First-principles data

MgGe₂O₃, 2D sheet | LDA | calculated band gap 2.48 eV
In4Ga2Sb3As3 (Cm) | PBE+SOC (remark: doubtful: so small a gap may close between the k-points) | calculated band gap 0.02 eV
BN (F-43m) | HSE06 | calculated band gap 5.89 eV; vs experiment: band gap 6.0 eV (cubic, uncertainty 0.5 eV, X-ray emission spectra)
SnGe₄SeTe₄ (No. 8), -3% biaxial strain in the (100) plane | rVV10 (remark: doubtful) | calculated band gap 0.34 eV